OFR2 run on NaGeH (P21/m) finished: average volume per atom = 16.9 Å^3/atom
DFT (PBEsol) run on Pr₂CoCu₃B₄ (#21) finished: electronic density of states near the Fermi level (within about 0.4 eV) = 1.587 states/eV per atom, DOS spin polarization near E_F = 62.57 %, largest atomic spin magnetic moment = 1.787 μB
PET-OMAD-S (machine-learned potential) run on Zr₂N₂S (#139) (remark: without LO-TO splitting) finished: highest Γ-point phonon frequency = 616 cm⁻¹
hybrid DFT (HSE06) run on Mn₂CoZn (#99), P = 5 GPa (remark: doubtful: it relaxed to a cell whose proportions differ from the given one's by over 8%) finished: net magnetization = 2.48 μB per atom